When zinc-site gallium (14-fold site) in Rh$_{3}$NiZn$_{4}$ (#123) (6.25% Ga) is calculated with HISS, the density of states N(E) averaged over approximately E$_{F}$ ± 0.4 eV is 0.283 states/eV per atom.

When Co2AlGe2 (C2/m) is calculated with mBEEF, the density of states N(E) averaged over approximately E$_{F}$ ± 0.4 eV is 0.413 states/eV per atom.

We ran PBEsol on a neutral palladium vacancy (site 1 of 5) in Pd$_{14}$AuBi (#123) (32-atom cell) and found that its density of states N(E) averaged over approximately E$_{F}$ ± 0.4 eV is 1.269 states/eV per atom.

When a neutral H interstitial in Cu7Al (Fm-3m) (32-atom cell) is calculated with WC, the density of states N(E) averaged over approximately E$_{F}$ ± 0.4 eV is 0.282 states/eV per atom.

We ran LDA on Pt8ZnCd5Al2 (Amm2) and found that its density of states N(E) averaged over approximately E$_{F}$ ± 0.4 eV is 0.256 states/eV per atom.

When P substituting for As (5-fold site) in La2Pd4GeAs3 (C222) (1 in 9) is calculated with SG4, the density of states N(E) averaged over approximately E$_{F}$ ± 0.4 eV is 0.434 states/eV per atom.

When silicon-site indium in B2 CoSi (1 in 16) is calculated with PBEsol, the density of states N(E) averaged over approximately E$_{F}$ ± 0.4 eV is 0.573 states/eV per atom, the total spin moment m$_{s}$ of the cell is 0.000 μ_B and the largest atomic spin magnetic moment is 0.000 μ_B.

When a neutral selenium vacancy (site 2 of 6) in NbWSe$_{3}$Te (#156) (48-atom cell) is calculated with HISS (remark: doubtful: the cells may differ in a second way, such as a distortion that only some of them made, so their differences needn't come from the stated change), the density of states N(E) averaged over approximately E$_{F}$ ± 0.4 eV is 0.348 states/eV per atom.

We ran HSE06+D3(BJ) on tantalum-site vanadium in 1T-TaS$_{2}$ (#164) (1 in 9) and found that its density of states N(E) averaged over approximately E$_{F}$ ± 0.4 eV is 0.297 states/eV per atom, its DOS spin polarization near E$_{F}$ is -2.94 %, its total spin moment m$_{s}$ of the cell is 1.765 μ_B and its largest atomic spin magnetic moment is 2.040 μ_B.

When Hf$_{4}$Mn$_{2}$Ir$_{4}$NiPtAl$_{4}$ (#121) is calculated with PBEsol, the density of states N(E) averaged over approximately E$_{F}$ ± 0.4 eV is 0.487 states/eV per atom, the highest zone-center phonon frequency of the computed cell is 320.2 cm^-1 and the mixing enthalpy with respect to P$\bar{4}$m2 Hf$_{2}$MnIr$_{2}$NiAl$_{2}$ and P$\bar{4}$m2 Hf$_{2}$MnIr$_{2}$PtAl$_{2}$ is -0.196 meV atom⁻¹.

We ran TM on TaWS$_{2}$Se$_{2}$ (#160) (remark: doubtful: the average over energy may be far from the value at the Fermi level itself, and can even change the other way) and found that its density of states N(E) averaged over approximately E$_{F}$ ± 0.4 eV is 0.358 states/eV per atom.

We ran HSE12s on neutral platinum on the selenium site (site 3 of 4) in TiSnPt$_{2}$Se$_{8}$ (#12) (24-atom cell) and found that its density of states N(E) averaged over approximately E$_{F}$ ± 0.4 eV is 0.184 states/eV per atom.

When gallium-site indium (4-fold site) in ordered CaIr$_{2}$Ga$_{1.5}$Al$_{0.5}$ (#115) (1 in 12) is calculated with r²SCAN+SOC, the density of states N(E) averaged over approximately E$_{F}$ ± 0.4 eV is 0.395 states/eV per atom.

We ran r2SCAN on TaNiSi (Pnma) and found that its density of states N(E) averaged over approximately E$_{F}$ ± 0.4 eV is 0.541 states/eV per atom.

We ran r2SCAN on Si substituting for As in Pd5CuAs (P4/mmm) (1 in 4) and found that its density of states N(E) averaged over approximately E$_{F}$ ± 0.4 eV is 0.552 states/eV per atom.

When Ge substituting for C in Mn2FeGaC (P2/m) (1 in 6) is calculated with HSEsol, the density of states N(E) averaged over approximately E$_{F}$ ± 0.4 eV is 0.317 states/eV per atom, the DOS spin polarization near E$_{F}$ is -19.30 %, the total spin moment m$_{s}$ of the cell is 56.23 μ_B and the largest atomic spin magnetic moment is 3.791 μ_B.

We ran HSE06 on silicon-site sodium in Y$_{5}$Si$_{3}$ (#193) (16.7% Na) and found that its density of states N(E) averaged over approximately E$_{F}$ ± 0.4 eV is 0.600 states/eV per atom.

When Sc$_{2}$NO (#15) is calculated with r²SCAN+D3(BJ), the density of states N(E) averaged over approximately E$_{F}$ ± 0.4 eV is 0.256 states/eV per atom.

We ran r2SCAN on indium-site silver in Rh$_{2}$PtIn (#139) (1 in 8) and found that its density of states N(E) averaged over approximately E$_{F}$ ± 0.4 eV is 1.076 states/eV per atom.

We ran HSE06 on Cu$_{3}$PS$_{4}$ (#215) and found that its density of states N(E) averaged over approximately E$_{F}$ ± 0.4 eV is 0.014 states/eV per atom.

We ran r²SCAN+rVV10 on neutral nickel on the cobalt site in CoNiCuSi (#216) (32-atom cell) and found that its density of states N(E) averaged over approximately E$_{F}$ ± 0.4 eV is 0.452 states/eV per atom, its DOS spin polarization near E$_{F}$ is -11.68 %, its total spin moment m$_{s}$ of the cell is 8.76 μ_B and its largest atomic spin magnetic moment is 1.403 μ_B.

We ran rVV10 on neutral sulfur on the selenium site (next to 3 Mo) in NbMo$_{3}$S$_{4}$Se$_{4}$ (#187) (36-atom cell) and found that its density of states N(E) averaged over approximately E$_{F}$ ± 0.4 eV is 0.237 states/eV per atom.

We ran r2SCAN on nickel-site gold (site 5 of 5) in Co$_{2}$Pd$_{7}$Ni$_{5}$ (#156) (20% Au) and found that its density of states N(E) averaged over approximately E$_{F}$ ± 0.4 eV is 0.981 states/eV per atom, its DOS spin polarization near E$_{F}$ is -61.57 %, its total spin moment m$_{s}$ of the cell is 9.551 μ_B and its largest atomic spin magnetic moment is 2.215 μ_B.

We ran r²SCAN+SOC on ordered TaPtSi$_{0.5}$Ge$_{0.5}$ (#6) and found that its density of states N(E) averaged over approximately E$_{F}$ ± 0.4 eV is 0.323 states/eV per atom and its mixing enthalpy with respect to P21/m TaPtGe and P21/m TaPtSi is 8.560 meV atom⁻¹.